Simulation summary

At the MACE-MPA-0 (machine-learned potential) level, the AgInTe2(010) surface [Pna21] (d_slab = 4.5 Å) shows a surface energy of 0.21 J/m². At the LDA level, the (11-20) surface of In5N4P [R3m] (7.2 Å film) shows a surface energy of 1.13 J/m². According to PET-OMAD-S (machine-learned potential), the LaGa3Al(100) surface [I4mm] (d_slab = 11.2 Å) has a surface energy of 0.53 J/m². According to BEEF-vdW, the RhPd4Zn5(101) surface [P4/mmm] (d_slab = 11.9 Å) (remark: doubtful: it includes the strain energy of another functional's geometry) has a surface energy of 1.54 J/m². According to GGA-PBEsol, the Ti3V2C5(010) surface [C2/m] (d_slab = 6.3 Å) has a surface energy of 1.66 J/m². At the GGA-PBEsol level, the SrYAu2Zn2(11-20) surface [P-3m1] (d_slab = 6.8 Å) shows a surface energy of 1.13 J/m². According to r²SCAN, the NiAs-type IrSn(010) surface [P63/mmc] (d_slab = 10.3 Å) has a surface energy of 1.32 J/m². According to r²SCAN, the (010) surface of InAl3AsSb3 [Cm] (10.8 Å film) has a surface energy of 0.56 J/m². At the GGA-PBEsol level, the YbMn2Ge2(100) surface [I4/mmm] (d_slab = 3.9 Å) shows a surface energy of 1.75 J/m². At the r2SCAN+SOC level, the La2BiTe(001) surface [I41/amd] (d_slab = 9.7 Å) shows a surface energy of 0.47 J/m². According to r²SCAN, the (010) surface of SrHN [Cmcm] (12.6 Å film) has a surface energy of 0.64 J/m². At the GGA-PBEsol level, the (010) surface of CoNi2Te2 [Ibam] (10.4 Å film) shows a surface energy of 0.46 J/m². At the HISS level, the Au5Ag6Ga(001) surface [Immm] (d_slab = 6.0 Å) (remark: doubtful: it includes the strain energy of another functional's geometry) shows a surface energy of 0.97 J/m². According to GGA-PBEsol, the (110) surface of ScIrCoSn [F-43m] (6.7 Å film) has a surface energy of 1.60 J/m². According to HSE12s, the (11-20) surface of ScPt4Al3 [R-3m] (8.6 Å film) (remark: doubtful: it includes the strain energy of another functional's geometry) has a surface energy of 1.60 J/m². According to r2SCAN+D3(BJ)-ATM, the (001) surface of Ti2Nb3N5 [C2/m] (9.7 Å film) has a surface energy of 2.26 J/m².